First-principles data

formula; space group; theory; larger of the average electron and hole effective masses [m_0]
HgCd₃As₂Br₂; P2/m, monoclinic; r2SCAN+rVV10; 0.43